DFT results

Formula, Case, Method, Remark, "C 1s core-level binding energy (CLBE, from the surface's pre-adsorption vacuum level, aligned to one measured peak) [eV]"
AlN(10-10) with one NH2 adsorbed at each top-layer Al site and one H at each top-layer N site, "C atom (in C2H3O2, which has no bond to the surface; bonded to 2 O and C) of reacted acetic acid (split into C2H3O2 (with no bond to the surface) and H (on N)), adsorbed at an areal density of 1.08/nm²", PBEsol ΔSCF on r2SCAN+rVV10 geometries, "its lab check passed, but had no case like this; other products may be lower", 291.94